Calculated properties

diamond cubic silicon, palladium on a lattice site, charge -1, spin 1/2, about C1 symmetry, nucleus: Si with 3 Si at 2.34 to 2.37 Å and 1 Pd at 2.35 Å, 2.35 Å from the atom with the most spin; HSE06 hybrid DFT (remark: not the lowest state that a search found; the ground state is unsure; rough, as it's sensitive to the k-mesh; the isotropic part lacks core polarization); principal ²⁹Si hyperfine value (smallest in size) -127 MHz; principal ²⁹Si hyperfine value (middle in size) -129 MHz; principal ²⁹Si hyperfine value (largest in size) -188 MHz